Computed values

- Cd4K2Cs2AsP3 (space group #8), at 0.5 GPa: PBEsol calculated band-gap energy 0.22 eV